According to optB86b-vdW, ordered W$_{0.5}$Mo$_{0.5}$SSe (P3m1, no. 156) (biaxial ε$_∥$ = -0.75%, (0001) plane) has a hole mass (harmonic mean over directions) of 0.857 m_e.